DFT results

MgZr3Ti2 (P4/mmm) was studied in SevenNet-l3i5 (machine-learned potential), where its lowest optical phonon at the zone centre (negative if imaginary) equals 51.19 cm⁻¹.
Within N12, a substitutional As impurity (As_Cu) in copper (Cu) (on 1 of 27 sublattice sites) (remark: doubtful) is found to have a substitution energy of -0.15 eV.
Within PBE0@PBE, a two-dimensional crystal of ordered InSe0.75S0.25 is found to have a calculated band gap of 2.96 eV.
An As-for-Sb substitution (As_Sb) in Nb5Ge2Sb (Fmmm, no. 69) (on 1 of 4 sublattice sites) was studied in r²SCAN+SOC, where its substitution energy equals -0.78 eV.
A sheet of ScPS4 (P-1) (2 layers) was studied in r²SCAN+D3(BJ), where its calculated band gap equals 2.14 eV.
Neutral antisite Cu on the La sublattice (Cu_La) in LaCu2GeSi (I4mm, no. 107) (25-atom host supercell) was studied in r2SCAN, where its mean outward shift of the defect site's first shell of neighbours equals -0.004 Å and its largest shift of a host atom equals 0.064 Å.
Within r²SCAN+D3(BJ), Y4HfRh5 (P4/mmm, no. 123) is found to have a calculated band gap of 0.00 eV.
Mg2Ge2PAs3 (C2, no. 5) was studied in r2SCAN, where its bulk modulus equals 63 GPa.